Calculated properties

crystal & space group & functional & result \\
\hline
TiMnGa2 & P4/mmm & r2SCAN meta-GGA & (ρλ)_max (worst transport axis) 11.6 ×10⁻¹⁶ Ω m²; transport spin polarisation 11 % \\
GaPd$_{4}$Sc$_{2}$Y & R$\bar{3}$m & r2SCAN meta-GGA & (ρλ)_max (worst transport axis) 16.9 ×10⁻¹⁶ Ω m² \\
CuPd$_{2}$Sr$_{4}$ & Cm & r2SCAN meta-GGA & (ρλ)_max (worst transport axis) 53.9 ×10⁻¹⁶ Ω m² \\
SnAu$_{6}$Ag$_{2}$ & C2/m & r2SCAN meta-GGA & (ρλ)_max (worst transport axis) 16.6 ×10⁻¹⁶ Ω m² \\
ZnNi$_{3}$Sr$_{2}$Ge$_{4}$ & P$\bar{4}$m2 & r2SCAN meta-GGA & (ρλ)_max (worst transport axis) 22.8 ×10⁻¹⁶ Ω m² \\
PtPdBa$_{2}$ & P2$_{1}$/m & r2SCAN meta-GGA & (ρλ)_max (worst transport axis) 140 ×10⁻¹⁶ Ω m² \\
AuNiLaGe$_{2}$ & P4/nmm & r2SCAN meta-GGA & (ρλ)_max (worst transport axis) 27.5 ×10⁻¹⁶ Ω m² \\
Fe2Al & I4/mmm & r2SCAN meta-GGA & (ρλ)_max (worst transport axis) 10.8 ×10⁻¹⁶ Ω m²; transport spin polarisation 70 % \\